[LDA (Quantum ESPRESSO, on a learned potential's structure)] P-doped Rh Σ27(115) grain boundary (interstitial site 1): GB segregation energy E_seg per defect = -1.80 eV, grain boundary formation energy = 0.0733 J/m2